[r2SCAN meta-GGA] low-density non-crystalline InGaZnO₄ (mass density 5.53 g/cm³), O atom (bonded to 1 In, 1 Ga and 2 Zn; 3.82 Å from the defect) at interstitial H (charge -1; as H on metal; nearest metals Zn at 1.7 Å, Zn at 1.9 Å, Zn at 2.1 Å, Ga at 2.7 Å and Zn at 2.7 Å) (remark: not checked against measurements; a learned potential made the glass; usually not the lowest form at this charge; without the cell's charged background, about 0.2 eV higher per unit of positive charge; with the core hole its sign may differ): O 1s XPS binding energy shift (initial-state approximation) referenced to the mean of all O sites in the defect-free film = -0.21 eV, O 1s BE shift (initial state only, same atom, defective minus pristine) = -0.17 eV